Computed values

LaCu$_2$BiO$_2$Te$_2$ in P4mm
functional: HSE06 hybrid DFT
theoretical smallest direct gap: 0.758 eV